First-principles data

PBEsol predicts that a neutral Au antisite on the Zn site in ZnAuYLa in F4̄3m (32-atom cell) has an average DOS within approximately ±0.4 eV of the Fermi level of 0.899 states/eV per atom. r2SCAN predicts that the Nb₄TaCN₄(110) surface in I4mm (4.4 Å film) has a mean nearest-neighbour (NN) spacing of 2.156 Å, a distance between the top and bottom atomic planes of the slab of 2.616 Å and a minimum nearest-neighbour distance of 2.106 Å.